Calculated properties

1. amorphous In-Ga-Zn oxide (In:Ga:Zn = 2:1:3), In atom (bonded to 5 O; 2.32 Å from the defect) at interstitial H (charge -1; as a hydroxyl; nearest metals In at 2.3 Å, In at 2.5 Å, Zn at 2.5 Å, Zn at 2.6 Å and Zn at 2.7 Å): LAK on r2SCAN geometries (remark: such values missed their lab check, which had only other elements; a learned potential made the glass; metals trap two of the electrons, and in HSE06 such forms are almost never as stable as charge +1) quadrupole coupling C_Q of ¹¹⁵In 125 MHz
2. reaction Hf(MeCp)(CH3)* → Hf(CH3)* + (MeCp)* on Hf/N-terminated HfN(100): harmonic transition-state theory on r2SCAN+rVV10//rev-vdW-DF2 (remark: the same calculation in rev-vdW-DF2 missed its lab check on barriers; DFT didn't follow the whole path) log10 of the forward rate constant in s⁻¹ (200 °C) -5.4, log10 of the forward rate constant in s⁻¹ (300 °C) -2.3, log10 of the forward rate constant in s⁻¹ (400 °C) -0.1, log10 of the backward rate constant in s⁻¹ (300 °C, per site at unit coverages) 7.9
3. C54 TiSi2(001)/TaN(0001) (WC type, Ta-terminated) coincidence interface with Al at a substitutional Si site, one solute atom per 1.38 nm², matched at 7:19 surface cells, rotated by 4.2°, TaN strained by -1.2% and -1.8%, with a the shortest axis and c the longest: DFT-PBEsol (remark: not checked against measurements; an idealized interface, with no sites tried inside the TaN) segregation energy from a substitutional site in bulk TiSi2 (negative if bound) (most stable site) -0.27 eV
4. Ta5N6 (P63/mcm), Ga migration by the interstitial mechanism: DFT-r2SCAN Bader charge of Ga (in the lowest state) 1.67 e, magnetic moment of Ga (in the lowest state) 0 μB, relaxation volume (in the lowest state) 5.6 Å³, shortest Ga-N distance (in the lowest state) 2.09 Å